DFT results

[r²SCAN] RuBe2Zn in P4/mmm: net spin moment = 0.0 μB/atom
[r²SCAN] Ti2ZnGa in P4/mmm: net spin moment = 0.0 μB/atom
[r²SCAN] V2FeGe in P42/mmc: volumetric mass density = 7.45 g/cm³, E_hull (compound itself excluded from the hull) = 45 meV atom⁻¹, atomisation energy per atom = 4.75 eV/atom, total DOS at the Fermi energy = 0.62 per eV per atom
[r²SCAN] CaTa2Ir2 in I4/mmm, #139: net spin moment = 0.0 μB/atom
[r2SCAN+rVV10] Tl2Pb2Se3 in C2/m: compression modulus = 27 GPa
[PBEsol] ThAl3 in P63/mmc, #194: compression modulus = 91 GPa
[a fit to the RPA's screening (on r2SCAN's bands)] Cd3Ga2Te6 in C2, #5: reciprocal screening length = 1.14 Å⁻¹
[RPBE] ThCu2Si2 in I4/mmm, #139, (103)-oriented surface: RPBE Ead(OH) = -1.05 eV, adsorption energy of atomic chlorine at the GGA-RPBE level = -1.48 eV, DFT-RPBE adsorption energy of atomic chlorine minus that of OH = -0.43 eV
[r2SCAN+rVV10] Ca3MoO6 in R-3, #148: vertical energy gap from the conduction band edge to the next band up = 0.19 eV, minimum splitting between the top two valence bands near the VBM = 0.01 eV, smallest principal effective mass of holes = 4.66 m_e, maximum eigenvalue of the hole effective-mass tensor = 6.52 m_e, splitting between the spin-up and spin-down valence band maxima = 0.00 eV, splitting between the top two valence bands at the VBM = 0.15 eV
[r²SCAN] Tm2Pt in Pnma, #62: volumetric mass density = 12.49 g/cm³, E_hull (compound itself excluded from the hull) = -31 meV atom⁻¹, total DOS at the Fermi energy = 0.81 per eV per atom
[HSE06] Ga2Te3 in Cc, #9: atomic volume = 32 Å³ per atom
[r2SCAN+rVV10] HfZrOs2 in Fm-3m, (100) surface: γ_surf = 3.2 J/m^2
[r2SCAN+rVV10, for its lowest face] Y4C2I5 in C2/m, #12: γs = 0.24 J/m^2, Φ = 2.77 eV
[QSGW with the vertex] Cu2B2Se3S in C2: quasiparticle band gap from QSGW including vertex corrections = 2.64 eV, minimum direct band gap from QSGW with vertex corrections = 2.64 eV
[r²SCAN] TaAlB4 in P6/mmm, #191: net spin moment = 0.0 μB/atom
[HSE06] GeW6O18 in Amm2, #38: computed bandgap = 0.0 eV
[r²SCAN] Pr2Pt3Ga5 in Ibam: shear modulus μ = 42 GPa, elastic modulus (E) = 113 GPa
[r2SCAN+U] K2MgNiF6 in P4/mmm, #123: volumetric mass density = 3.57 g/cm³, E_hull (compound itself excluded from the hull) = 1 meV atom⁻¹
[r²SCAN] Tl2Cu2SnTe4 in Fmm2, #42: high-frequency dielectric constant ε∞ (r2SCAN) = 15.26
[r²SCAN] Yb2Si2O7 in C2/m, #12: E_f = -3.3 eV/atom
[r²SCAN] Sm2PdO4 in Cmce, #64, neutral missing O atom, O-rich: ΔEf = 2.2 eV
[r2SCAN+rVV10] MgHfBr6 in P-31c, (2-1-14) surface: γ_surf = 0.2 J/m^2
[HSE06] SrZrN2 in R-3m, #166: computed bandgap = 1.2 eV
[r2SCAN+rVV10] KLi2PTe4 in I-42m, #121: E_f = -0.7 eV/atom